Computed values

PBEsol gives BiGaSO<sub>6</sub> (space group P312) a m<sub>e</sub>* of 0.71 m0.

MACE-MPA-0 (machine-learned potential) predicts that CaZr<sub>2</sub>SeO<sub>8</sub> (space group Cmmm) has a shear modulus (VRH average) of 71.14 GPa, a Hill-averaged Young's modulus of 185.7 GPa, a ν (Hill average) of 0.305, a v<sub>L</sub> (polycrystal) of 7.351 km s⁻¹, a polycrystalline transverse sound velocity of 3.893 km s⁻¹ and a Debye temperature from elastic constants of 555.8 K.